Computed values

Task: estimate the DFT (r2SCAN) result for Ti5Pb [No. 65].
Answer: density of states within about 0.2 eV of the Fermi level 1.125 states/eV per atom, shear modulus (Hill average) 52.58 GPa, Young's modulus (Hill average) 136.4 GPa, Poisson's ratio (Hill average) 0.297, longitudinal speed of sound in a polycrystal 5.184 km/s and transverse speed of sound in a polycrystal 2.784 km/s